Task: estimate the rigid-ion Morse (force field) result for NiZrO3 (space group R-3).
Answer: bulk modulus 162 GPa